Calculated properties

| Crystal | Space group | System | Method | Remark | Result |
|---|---|---|---|---|---|
| rhombohedral C5 Nb1 Zr4 | R-3m | neutral C-site vacancy (VC) (site 2 of 3), supercell size: 30 atoms | optB88-vdW | - | near-Fermi-level density of states (DOS, window half-width ≈ 0.4 eV) 0.255 states/eV per atom |
| NbCr4Ga | F-43m | Sn substituting for Ga, 1 in 4 | optB88-vdW | - | near-Fermi-level density of states (DOS, window half-width ≈ 0.4 eV) 0.650 states/eV per atom |
| cubic Pd1 Ta3 | Pm-3n | neutral Ta-site vacancy (VTa), supercell size: 32 atoms | r²SCAN+SOC | - | near-Fermi-level density of states (DOS, window half-width ≈ 0.4 eV) 0.812 states/eV per atom |
| tetragonal Pt6 V1 Zr1 | P4/mmm | neutral Pt-site vacancy (v_Pt) (next to 8 Pt, 2 V and 2 Zr), supercell size: 32 atoms | PBEsol | - | near-Fermi-level density of states (DOS, window half-width ≈ 0.4 eV) 0.744 states/eV per atom; spin polarisation near the Fermi level 63.14 %; total magnetization of the cell 4.834 μ_B; highest spin magnetic moment among all atomic sites 1.388 μ_B |
| orthorhombic Cu1 F2 O2 Pb1 Sr1 | Cmcm | - | HSE06 | - | near-Fermi-level density of states (DOS, window half-width ≈ 0.4 eV) 0.091 states/eV per atom |
| tetragonal Cs1 In2 K1 Pb2 | P4mm | - | PBEsol | doubtful | near-Fermi-level density of states (DOS, window half-width ≈ 0.4 eV) 0.207 states/eV per atom |
| orthorhombic Sc3 Te4 | Cmmm | substitutional Br on the Te site (BrTe) (5-fold site), on 1 of 16 sublattice sites | LDA | - | near-Fermi-level density of states (DOS, window half-width ≈ 0.4 eV) 0.465 states/eV per atom |
| monoclinic Co5 Ir2 Ni3 | Cm | neutral Ni-site vacancy (VNi) (site 2 of 3), supercell size: 30 atoms | r2SCAN | - | near-Fermi-level density of states (DOS, window half-width ≈ 0.4 eV) 0.947 states/eV per atom; spin polarisation near the Fermi level -48.13 %; total magnetization of the cell 37.75 μ_B; highest spin magnetic moment among all atomic sites 2.060 μ_B |
| tetragonal Bi2 La7 N2 Sb1 | I4/mmm | substitutional As on the Bi site (AsBi), on 1 of 4 sublattice sites | r2SCAN | - | near-Fermi-level density of states (DOS, window half-width ≈ 0.4 eV) 0.732 states/eV per atom |
| triclinic Ga7 Pt4 Sr3 | P-1 | substitutional Fe on the Pt site (FePt) (5-fold site), on 1 of 8 sublattice sites | PBEsol | - | near-Fermi-level density of states (DOS, window half-width ≈ 0.4 eV) 0.491 states/eV per atom; spin polarisation near the Fermi level -9.61 %; total magnetization of the cell 1.57 μ_B; highest spin magnetic moment among all atomic sites 1.764 μ_B |
| orthorhombic Cu1 O3 Sr2 | Immm | substitutional Zr on the Cu site (ZrCu), on 1 of 5 sublattice sites | PBEsol | - | near-Fermi-level density of states (DOS, window half-width ≈ 0.4 eV) 0.247 states/eV per atom |
| monoclinic Ba1 Sb3 | C2/m | - | r²SCAN+SOC | - | near-Fermi-level density of states (DOS, window half-width ≈ 0.4 eV) 0.160 states/eV per atom |
| tetragonal Cu2 La1 Mg6 | P4/mmm | neutral Mg-site vacancy (VMg) (site 3 of 3), supercell size: 72 atoms | HSE06 | - | near-Fermi-level density of states (DOS, window half-width ≈ 0.4 eV) 0.453 states/eV per atom |
| Zr5NbC6 | C2/m | Si substituting for C (site 2 of 2), 1 in 18 | rev-vdW-DF2 | - | near-Fermi-level density of states (DOS, window half-width ≈ 0.4 eV) 0.235 states/eV per atom |
| rhombohedral Mo4 V1 W8 | R-3m | - | HSE06 | - | near-Fermi-level density of states (DOS, window half-width ≈ 0.4 eV) 0.350 states/eV per atom |
| tetragonal Al1 Y2 Zn1 | P4/mmm | neutral Y-site vacancy (VY), supercell size: 32 atoms | HSE06 | - | near-Fermi-level density of states (DOS, window half-width ≈ 0.4 eV) 0.540 states/eV per atom |
| Ta2RuAl3 | P63/mmc | - | MS1 | - | near-Fermi-level density of states (DOS, window half-width ≈ 0.4 eV) 0.630 states/eV per atom |
| orthorhombic Co4 Ga3 Mn1 | Pmmm | - | r2SCAN | doubtful | near-Fermi-level density of states (DOS, window half-width ≈ 0.4 eV) 0.457 states/eV per atom; spin polarisation near the Fermi level 33.24 %; highest spin magnetic moment among all atomic sites 3.413 μ_B |
| tetragonal Ga1 Mg1 Pt5 | P4/mmm | neutral B interstitial (B_i), supercell size: 28 atoms | r²SCAN+SOC | - | near-Fermi-level density of states (DOS, window half-width ≈ 0.4 eV) 0.607 states/eV per atom |
| Ti6In2N | P4/mmm | Sn substituting for Ti (14-fold site), 8.33% Sn | PBEsol | - | near-Fermi-level density of states (DOS, window half-width ≈ 0.4 eV) 1.159 states/eV per atom |
| orthorhombic C3 Ti3 V1 | Cmcm | substitutional Ta on the Ti site (Ta_Ti) (site 2 of 2), on 1 of 12 sublattice sites | HSE06 | - | near-Fermi-level density of states (DOS, window half-width ≈ 0.4 eV) 0.256 states/eV per atom |
| hexagonal As1 C1 Ti2 | P63/mmc | substitutional Al on the As site (AlAs), x_Al = 25% | PBEsol | - | near-Fermi-level density of states (DOS, window half-width ≈ 0.4 eV) 0.507 states/eV per atom |
| orthorhombic Au1 Cu1 | Pmma | - | HSE06 | - | near-Fermi-level density of states (DOS, window half-width ≈ 0.4 eV) 0.220 states/eV per atom |
| Ca2CoC2N2 | Ibam | Al substituting for Co, 1 in 4 | mBEEF | - | near-Fermi-level density of states (DOS, window half-width ≈ 0.4 eV) 0.258 states/eV per atom |
| trigonal Cr2 Mo1 N4 W1 | P3m1 | substitutional Sn on the Cr site (SnCr) (site 2 of 4), x_Sn = 8.33% | PBEsol | doubtful | near-Fermi-level density of states (DOS, window half-width ≈ 0.4 eV) 0.552 states/eV per atom; spin polarisation near the Fermi level 4.29 %; total magnetization of the cell 2.835 μ_B; highest spin magnetic moment among all atomic sites 1.406 μ_B |
| trigonal Mo3 S6 Se2 Sn1 | P3m1 | substitutional Ge on the Sn site (GeSn), on 1 of 4 sublattice sites | HSE06 | doubtful: the average over energy may be far from the value at the Fermi level itself, and can even change the other way | near-Fermi-level density of states (DOS, window half-width ≈ 0.4 eV) 0.028 states/eV per atom |
| Sb2AsS2 | C2/m | Al substituting for S (3-fold site), 8.33% Al | r²SCAN+D3(BJ) | - | near-Fermi-level density of states (DOS, window half-width ≈ 0.4 eV) 0.166 states/eV per atom |
| trigonal Bi2 P1 Y3 | P-3m1 | neutral Y-site vacancy (VY) (next to 3 Bi and 3 P), supercell size: 24 atoms | rMS-RPBEl | - | near-Fermi-level density of states (DOS, window half-width ≈ 0.4 eV) 0.355 states/eV per atom |
| Ti6Sn2O | Fm-3m | neutral Sn vacancy, 36-atom cell | SG4 | - | near-Fermi-level density of states (DOS, window half-width ≈ 0.4 eV) 1.028 states/eV per atom |
| mitrofanovite Pt3Te4 | R-3m | substitutional Co on the Pt site (CoPt) (next to 3 Pt and 3 Te), on 1 of 12 sublattice sites | r2SCAN | - | near-Fermi-level density of states (DOS, window half-width ≈ 0.4 eV) 0.358 states/eV per atom |
| orthorhombic Ag1 Au2 Cd2 Mg1 Y3 | Amm2 | - | rMS-RPBEl | - | near-Fermi-level density of states (DOS, window half-width ≈ 0.4 eV) 0.667 states/eV per atom; energy of mixing ΔE_mix (reference states: Mg3Y3Au2Ag and Cd3Y3Au2Ag, both in space group P-62m) -11.30 meV per atom |
| orthorhombic Ag5 Cu1 Sc6 | Immm | neutral Ag-site vacancy (VAg) (next to 6 Ag and 8 Sc), supercell size: 24 atoms | PBEsol | - | near-Fermi-level density of states (DOS, window half-width ≈ 0.4 eV) 1.045 states/eV per atom |